Al4N3P (space group Cm)
functional: PBEsol+D3(BJ)
remark: doubtful: it includes the strain energy of another functional's geometry
formation energy: -1.14 eV per atom

copper aluminum disulfide (space group P6_3/mmc)
functional: DFT (PBEsol)
formation energy: -0.73 eV per atom